HSE06 on r2SCAN geometries gives an O atom (bonded to 2 In and 1 Ga at 1.84 to 2.11 Å) in non-crystalline InGaZnO4 formed by cooling at 3 kelvin per picosecond (defect-free, quenched sample 3) (remark: such values missed their lab check; a learned potential made the glass) a quadrupole coupling C_Q of ¹⁷O of 6.25 MHz.